DFT results

r2SCAN+U gives CoPa2MoO8 [I-4] a formation energy from the elements of -3.01 eV/atom.

r2SCAN+rVV10 gives Y2BiTe [R-3m] a formation energy from the elements of -1.37 eV/atom.

r2SCAN+U gives CsPuHBr6 [P1] a formation energy from the elements of -1.41 eV/atom.

DFT (r2SCAN) gives Ba2EuB6O12 [R-3] a formation energy from the elements of -2.89 eV/atom.